CuTl3F6 in C2/m, no. 12 by r2SCAN meta-GGA -> mass per unit volume 7.67 g/cm3, energy above the convex hull of competing phases 51 meV per atom, cohesive energy per atom 3.44 eV atom⁻¹
Co5SrP3 in Cmcm, no. 63 by r2SCAN meta-GGA -> formation energy from the elements -0.6 eV atom⁻¹
ordered Mg0.75Cd0.25S in R-3m, no. 166 by HSEsol -> V/N 18 Å³/atom
NbBiBa2O6 in I4/m, no. 87 by r2SCAN meta-GGA -> formation energy from the elements -2.7 eV atom⁻¹
Fe2Mn3O2F8 in P-42_1m, no. 113 by r2SCAN meta-GGA -> V/N 12 Å³/atom
MnReO2Cl4 in I4/m by r2SCAN+rVV10 -> V/N 21 Å³/atom
NaSiO3H in P1, no. 1 by r2SCAN+rVV10, at 0 K, by one route -> P_sp 13.8 μC/cm²
PtZnLu2O6 in P2_1/c, no. 14 by r2SCAN meta-GGA -> shear modulus G 61 GPa, Young's modulus 164 GPa